Simulation summary

GGA-PBEsol run on WMoHf2O10 [Pm] finished: mean distance from W to its 4 nearest neighbours = 1.807 Å, mean distance from Mo to its 4 nearest neighbours = 1.798 Å